Calculated properties

When monoclinic CuBS₂ (No. 4) is calculated with v2-sregTM, the hole effective mass mh* harmonically averaged over directions is 1.613 m_e.
We ran PBEsol+D3(BJ) on tetragonal Sr₄PBiS (No. 107) (at 1 GPa) and found that its hole effective mass mh* harmonically averaged over directions is 0.392 m_e.
When chalcopyrite silver aluminum telluride (biaxially strained by -3% in the (100) plane) is calculated with mBJ, the hole effective mass mh* harmonically averaged over directions is 0.453 m_e.
We ran PBEsol on monoclinic Sc₂ZnAg₂S₅ (No. 8) (remark: doubtful) and found that its hole effective mass mh* harmonically averaged over directions is 1.512 m_e.
We ran LMBJ on monoclinic Mg₅S₂SeTe₂ (No. 12) and found that its hole effective mass mh* harmonically averaged over directions is 0.477 m_e.
We ran PBEsol+D3(BJ) on Ca2HgO3 (P-3m1) (remark: doubtful) and found that its hole effective mass mh* harmonically averaged over directions is 0.739 m_e.
When ScSiSe3 (R-3) is calculated with rev-vdW-DF2 (remark: doubtful), the hole effective mass mh* harmonically averaged over directions is 2.448 m_e.
When CdZn5Se4Te2 (P31m) (-1.6% biaxial strain in the (0001) plane) is calculated with GLLB-SC, the hole effective mass mh* harmonically averaged over directions is 0.280 m_e.
When alpha-mercury sulfide is calculated with r2SCAN+D3(BJ), the hole effective mass mh* harmonically averaged over directions is 1.183 m_e.
When rhombohedral SnMgS₃ (No. 148) is calculated with LDA, the hole effective mass mh* harmonically averaged over directions is 0.747 m_e.
We ran r2SCAN-L on K2AlGaSe4 (P1) and found that its hole effective mass mh* harmonically averaged over directions is 1.553 m_e.
We ran TASK on tetragonal K₃CsS₂ (No. 115) (using the CsRb₃S₂ cell parameters) and found that its hole effective mass mh* harmonically averaged over directions is 3.013 m_e.
We ran SCAN+rVV10 on α-calcium fluoride and found that its hole effective mass mh* harmonically averaged over directions is 1.961 m_e.
We ran PBEsol+U on tetragonal ZnBa₃P₂O (No. 123) and found that its hole effective mass mh* harmonically averaged over directions is 0.315 m_e.
We ran PBEsol on triclinic NaSbV₄O₁₂ (No. 2) (under biaxial strain of +3% in the (001) plane, other dimensions fixed) (remark: doubtful) and found that its hole effective mass mh* harmonically averaged over directions is 4.944 m_e.
When orthorhombic MoS₃ (molybdenum trisulfide) (No. 60) is calculated with PBEsol, the hole effective mass mh* harmonically averaged over directions is 0.772 m_e.
When trigonal AlNaTe₂ (No. 164) is calculated with LDA, the hole effective mass mh* harmonically averaged over directions is 0.355 m_e, the G_VRH is 22.97 GPa, the aggregate Young's modulus Y (VRH) is 58.04 GPa, the elastic constant C11 is 85.90 GPa and the elastic constant C12 is 31.53 GPa.
When BaF2 (P63/mmc) (at 12 GPa) is calculated with WC, the hole effective mass mh* harmonically averaged over directions is 1.990 m_e and the median of the energy distribution of optical transitions is 12.91 eV.
When trigonal ZnPbMg₂S₄ (No. 156) is calculated with SCAN+rVV10, the hole effective mass mh* harmonically averaged over directions is 1.600 m_e.
When thortveitite-type zinc pyrovanadate is calculated with r²SCAN (remark: doubtful), the hole effective mass mh* harmonically averaged over directions is 2.388 m_e.
We ran rVV10 on triclinic C₆H₅BrN₂ (No. 2) (remark: doubtful) and found that its hole effective mass mh* harmonically averaged over directions is 3.574 m_e.
We ran r²SCAN on monoclinic Al₂Ga₄P₃As₃ (No. 6) (+1.2% uniaxial strain parallel to [100]) and found that its hole effective mass mh* harmonically averaged over directions is 0.213 m_e, its energy relative to the unstrained structure is 1.283 meV per atom and its σ_uniaxial (tensile > 0) is 1.607 GPa.
When rhombohedral BiInCs₂I₆ (No. 146) is calculated with optB88-vdW, the hole effective mass mh* harmonically averaged over directions is 0.067 m_e.
We ran r2SCAN+rVV10 on orthorhombic GeSSe (No. 46) and found that its hole effective mass mh* harmonically averaged over directions is 1.772 m_e.
We ran r²SCAN on tetragonal HfRb₄Te₄ (No. 121) and found that its hole effective mass mh* harmonically averaged over directions is 2.228 m_e.
We ran r2SCAN+D3(BJ) on WMoAs2Br2 (P3m1) (-2% biaxial strain in the (0001) plane) and found that its hole effective mass mh* harmonically averaged over directions is 1.624 m_e.
When tetragonal B₇N₅P₂ (No. 119) is calculated with PBEsol (remark: doubtful), the hole effective mass mh* harmonically averaged over directions is 0.422 m_e.
We ran PBEsol on trigonal PbCa₂O₃ (No. 164) and found that its hole effective mass mh* harmonically averaged over directions is 0.656 m_e, its G_VRH is 62.95 GPa, its aggregate Young's modulus Y (VRH) is 158.3 GPa, its elastic constant C11 is 186.6 GPa and its elastic constant C12 is 61.78 GPa.
We ran r²SCAN on monoclinic Hf₄Cd₃MgN₈ (No. 5) and found that its hole effective mass mh* harmonically averaged over directions is 1.520 m_e.
When ferrocene (C₁₀H₁₀Fe) (No. 14) (at 4 GPa) is calculated with rVV10 (remark: doubtful), the hole effective mass mh* harmonically averaged over directions is 7.732 m_e.
When orthorhombic SeOH₂ (No. 29) (at 4.5 GPa) is calculated with rev-vdW-DF2 (remark: doubtful), the hole effective mass mh* harmonically averaged over directions is 1.337 m_e.
When NaLaHf2O6 (R3) is calculated with PBEsol (remark: doubtful), the hole effective mass mh* harmonically averaged over directions is 3.551 m_e, the elastic constant C11 is 288.2 GPa and the elastic constant C44 is 61.44 GPa.